First-principles data

We ran r2SCAN+U on HfV₃O₉ (Cc) and found that its shear modulus is 25 GPa and its E-modulus is 62 GPa.

When NaSrP (P6̄2m) (temperature: 300, bands: hse06, carriers: electrons, doping: 19) is calculated with AMSET (r2SCAN's bands fitted to HSE06's, without spin-orbit coupling), the n-type carrier mobility at 300 K computed with AMSET is 130 cm²/(V s), the second-best-axis μn at 300 K computed with AMSET is 105 cm²/(V s), the relative contribution of polar optical phonons to electron scattering in the pure crystal at 300 K is 99 %, the intrinsic electron–polar-phonon scattering rate at 300 K is 59.0 per ps, the μe (n = 10¹⁹ cm⁻³, 300 K, AMSET) is 161 cm²/(V s) and the electrical conductivity at an electron concentration of 10¹⁹ cm⁻³ and 300 K (AMSET) is 258 S/cm.

When CdAlSbTe (Pmn2₁) is calculated with HSE06, the theoretical energy gap is 1.74 eV.

When Sr₃GeO₅ (I4cm) is calculated with r2SCAN, the density is 5.18 g cm⁻³, the E_hull (compound itself excluded from the hull) is 24 meV atom⁻¹ and the cohesive energy of the solid is 5.38 eV atom⁻¹.